Calculations on In6ZnGeN8 (space group P-42m) with PBEsol yield a bulk modulus of 142 GPa.
Calculations on YPtZnAl2 (space group I4mm) with HSE06 yield a bulk modulus of 100 GPa.
Calculations on La5SbP4 (space group Immm) with MACE-MPA-0 (machine-learned potential) yield a bulk modulus of 64 GPa.
Calculations on Hf2ZrLiN (space group P4/mmm) with PBEsol yield a bulk modulus of 135 GPa.